Hf16Ni31CdAl16 (space group I-43m) | PBEsol | net spin moment: 0.0 Bohr magnetons per atom
Ba5MgSc2W2O15 (space group R-3m) | HSE06 | net spin moment: 0.0 Bohr magnetons per atom
silver tellurite (Ag2TeO3) (space group P2_1/c) | r²SCAN | net spin moment: 0.0 Bohr magnetons per atom
Na5Ca7Co4N12 (space group Pm) | PBEsol (remark: the magnetic order is undecided) | net spin moment: 0.0 Bohr magnetons per atom
LiY2Rh2 (space group P4/mbm) | PBEsol | net spin moment: 0.0 Bohr magnetons per atom
Mo2O3 (space group R-3c) | r2SCAN+U | net spin moment: 0.0 Bohr magnetons per atom
Li6Hg3Al4SiS14 (space group P3) | r²SCAN | net spin moment: 0.0 Bohr magnetons per atom
ZnGa2AlGeN5 (space group P1) | r²SCAN | net spin moment: 0.0 Bohr magnetons per atom
Sc6Ge7Br14Cl18 (space group P1) | r2SCAN+rVV10 | net spin moment: 0.0 Bohr magnetons per atom
BaCoGa6 (space group P4/mmm) | r²SCAN | net spin moment: 0.0 Bohr magnetons per atom
MnIn4As5 (space group I-4) | r²SCAN | net spin moment: 0.4 Bohr magnetons per atom
ScPtAs (space group F-43m) | r²SCAN | net spin moment: 0.0 Bohr magnetons per atom
Cu2SiS3 (space group P4_2/mnm) | r²SCAN | net spin moment: 0.0 Bohr magnetons per atom
MnV2Se3 (space group P6_3/mmc) | r²SCAN | net spin moment: 0.0 Bohr magnetons per atom
farringtonite magnesium phosphate | r²SCAN | net spin moment: 0.0 Bohr magnetons per atom
Rb4P3 (space group Cmcm) | r2SCAN+rVV10 | net spin moment: 0.0 Bohr magnetons per atom
ZrTi4N6 (space group Cmcm) | r²SCAN | net spin moment: 0.0 Bohr magnetons per atom
ScHf2GeSi2 (space group Cmcm) | r²SCAN | net spin moment: 0.0 Bohr magnetons per atom
KMgBO3 (space group P2_13) | HSEsol | net spin moment: 0.0 Bohr magnetons per atom
Ta9W6TlIn2 (space group Pmmn) | r²SCAN | net spin moment: 0.0 Bohr magnetons per atom
Zr13Pd11Cu2Pb13 (space group R3) | r²SCAN | net spin moment: 0.0 Bohr magnetons per atom
Ba9PbBi16O34 (space group P1) | r²SCAN | net spin moment: 0.0 Bohr magnetons per atom
Sr3PdO4 (space group Pmm2) | r²SCAN | net spin moment: 0.0 Bohr magnetons per atom
RaB2O4 (space group Pbcn) | r2SCAN+rVV10 | net spin moment: 0.0 Bohr magnetons per atom
Mn3AlN (space group Pm-3m) | r2SCAN+rVV10 | net spin moment: 0.0 Bohr magnetons per atom
Cs3Mg2ZnSb3 (space group Pmmn) | HSE06+D3 | net spin moment: 0.0 Bohr magnetons per atom
Li2Hf3Te7 (space group R3) | r²SCAN | net spin moment: 0.0 Bohr magnetons per atom
CdBe4Te5 (space group I-4) | r2SCAN+rVV10 | net spin moment: 0.0 Bohr magnetons per atom
CuZn2AlS4 (space group Pmn2_1) | HSE06 | net spin moment: 0.0 Bohr magnetons per atom
La2Mo3S12 (space group P-42_1m) | r²SCAN | net spin moment: 0.0 Bohr magnetons per atom
CsLi2Bi (space group Pmmn) | r2SCAN+rVV10 | net spin moment: 0.0 Bohr magnetons per atom
K2Zn(N3)N (space group Pbam) | r2SCAN+rVV10 | net spin moment: 0.0 Bohr magnetons per atom